HSE run on beta-Ga2O3 (space group C2/m), V_Ga–Hf_Ga center, Ga sites: CN = 4 to O, d_avg = 1.84 Å, and CN = 4 to O, d_avg = 1.84 Å, M = 2 μB (q = 0), 1 μB (q = -1) (remark: it has rearranged away from the named sites; one charge is never the lowest (negative U); such energies were too low in their lab check) finished: vertical optical emission energy, conduction band to defect, charge 0 before capture = 1.04 eV, vertical absorption energy for exciting an electron from the defect at charge -1 to the conduction band = 3.58 eV
HISS run on 4H-SiC, Si_C–Mg_Si center, on the quasi-cubic site of C and the quasi-cubic site of Si, net spin 1 μB at charge -1 and 0 μB at charge -2 (remark: the pair isn't bound at some charges; such values missed their lab check) finished: vertical optical emission energy, conduction band to defect, charge -1 before capture = 0.59 eV, vertical absorption energy for exciting an electron from the defect at charge -2 to the conduction band = 1.33 eV, vertical emission energy for radiative capture of a hole by the defect in charge state -2 = 2.35 eV, Franck-Condon photoionization energy for hole release from charge -1 = 3.09 eV